Computed values

At the GGA-PBEsol level, a (010)-oriented MgZn₂SeTe₂ surface (space group Imm2, No. 44) (4.3-Å-thick slab) shows an E_vac − E_CBM of 3.62 eV.
At the GGA-PBEsol level, a (112̄0)-oriented CuPt-ordered In₂AsSb surface (8.9-Å-thick slab) shows a ⟨dNN⟩ of 2.673 Å, an extent of the slab's atomic coordinates along the surface normal of 7.655 Å and a closest atom–atom distance of 2.621 Å.
According to rev-vdW-DF2, WMoSSe₃ (space group P3m1, No. 156) has a cell length a of 3.269 Å and a unit-cell edge length c of 12.87 Å.
According to GGA-PBE, a neutral C monovacancy (site 1 of 2) in MgHgB₄C₄ (space group P2/m, No. 10) (40-atom supercell) has an average outward displacement of the defect's nearest neighbors of 0.505 Å and a largest displacement of a host atom of 0.802 Å.
According to GGA-PBEsol, a neutral Cd vacancy in CdMg3SeTe3 (space group Pmm2) (32-atom cell) has an average outward displacement of the defect's nearest neighbors of -0.376 Å and a largest displacement of a host atom of 0.803 Å.
At the GGA-PBE level, O substituting for N (site 4 of 4) in alpha-Si3N4 (space group P31c) (1 in 16) (remark: doubtful: it includes the strain energy of another functional's geometry) shows a ΔE_sub of 1.52 eV.
According to GGA-PBEsol, a (010)-oriented m-hafnium oxide surface (5.2-Å-thick slab) has an E_vac − E_CBM of 1.90 eV. Experimentally, HfO2 (phase not stated) has an electron affinity of 2.7 eV.
According to GGA-PBE, the (100) surface of CoB (space group Pnma) (12.7 Å film) (remark: doubtful) has a DOS within ~0.2 eV of EF of 0.487 states/eV per atom.
At the optB88-vdW level, a (100)-oriented HfTi₅N₆ surface (space group C2/m, No. 12) (13.6-Å-thick slab) shows a work function Φ of 3.44 eV.
At the GGA-PBEsol level, a (111) thin film of nickel diarsenide (NiAs₂) (thickness ≈ 10 Å, Sb substituted for the outermost As) shows a work function Φ of 4.50 eV.
At the LDA level, a two-dimensional (2D) nanosheet of SnBiSbS₄ (space group R3m, No. 160) (1L) shows a calculated minimum direct band gap of 0.794 eV.
According to GGA-PBEsol, a neutral Al-on-As antisite in CuAu-ordered InAlAs2 (space group P-4m2) (32-atom cell) (remark: doubtful) has a net spin magnetization integrated over the cell of 0.118 μ_B and a maximum spin magnetic moment on a single atom of 0.009 μ_B.
At the optB86b-vdW level, a neutral Au antisite on the Th site in ThAu₂Al₂ (space group P4/nmm, No. 129) (30-atom supercell) shows a DOS within ~0.4 eV of EF of 0.446 states/eV per atom.
According to GGA-PBEsol, a (112̄0)-oriented In₂GaSb₃ surface (space group P3m1, No. 156) (6.8-Å-thick slab) has an ionization potential of 4.62 eV.
At the WC level, a neutral Se monovacancy (site 1 of 2) in Cd₃S₂Se (space group Cm, No. 8) (relative to the pure elements, supercell of 36 atoms) (remark: doubtful: it includes the strain energy of another functional's geometry) shows an E_form of 2.50 eV.
At the PBE+D3(BJ) level, InGaO3 (space group Cm) shows a calculated largest gap near EF of 1.154 eV and a calculated gap between the highest occupied and lowest unoccupied levels of 1.154 eV. Experimentally, InGaO3 (β-Ga2O3 type, C2/m) has a band gap of 3.3 eV (approximate).
According to PBE+D3(BJ), S replacing Se (next to 3 Mo) in MoWSe₄ (space group P6̄m2, No. 187) (1 out of 16) has a ΔE_sub of -0.49 eV.
At the LDA level, Mn substituting for Ni in TiCoNiSi6 (space group Cm) (1 in 4) shows a DOS within ~0.4 eV of EF of 0.406 states/eV per atom.
According to r²SCAN, a (112̄0)-oriented InGa₂As₂Sb surface (space group P3m1, No. 156) (8.5-Å-thick slab) has a ⟨dNN⟩ of 2.523 Å, an extent of the slab's atomic coordinates along the surface normal of 7.716 Å and a closest atom–atom distance of 2.427 Å.
According to Stillinger-Weber (force field), a (110)-oriented zinc-blende ZnSe surface (12.2-Å-thick slab) has a surface formation energy of 0.95 J m⁻². When the (110) surface of ZnSe (F-43m) is measured, the surface energy is 0.6 J/m² ((110) face, fracture energy, fracture experiments).
At the BLYP level, a neutral H self-interstitial in tetragonal LiH₂N (relative to the pure elements, supercell of 64 atoms) (remark: doubtful: it includes the strain energy of another functional's geometry) shows an E_form of 2.53 eV.
According to r2SCAN+SOC, a neutral Zn monovacancy in PtAgCuZn (space group Pmm2, No. 25) (32-atom supercell) has a DOS within ~0.4 eV of EF of 0.339 states/eV per atom.
According to GGA-PBE, Zr₂Sc₂InGa (space group P6̄m2, No. 187) has a formation energy of -0.29 eV per atom.
According to r²SCAN, Sn replacing As (site 1 of 2) in Al₅P₃As₂ (space group R3m, No. 160) (1 out of 6) (remark: doubtful: the moment doesn't fit the electron count, so bands are partly filled on this k-mesh) has a net spin magnetization integrated over the cell of 0.556 μ_B and a maximum spin magnetic moment on a single atom of 0.134 μ_B.